r2SCAN meta-GGA gives triclinic Na₂C₂O₄(CO₃) (space group P1̄) (species: CO2, start: crystal) a mass of CO₂ liberated in step 1 per unit mass of starting material of 22.7 %.